DFT (PBEsol) predicts that pseudomorphic Ni on Au(110) (remark: the same calculation in r2SCAN+rVV10 missed its lab check on wetting; two layers have merged into one denser, buckled layer) has a layer 3 addition energy per atom, relative to the equilibrium bulk metal of -0.12 eV.